Calculated properties

Q: What does r2SCAN meta-GGA give for TlSc(CO3)2 (No. 15)?
A: The V_zz(Tl) is 8.62 ×10²¹ V/m², the asymmetry parameter of the electric field gradient at Tl is 0.06, the V_zz(Sc) is -1.53 ×10²¹ V/m², the asymmetry parameter of the electric field gradient at Sc is 0.37, the Sc quadrupolar coupling constant C_Q (absolute value) is 8.16 MHz and the highest-frequency Sc NQR line is 1.72 MHz.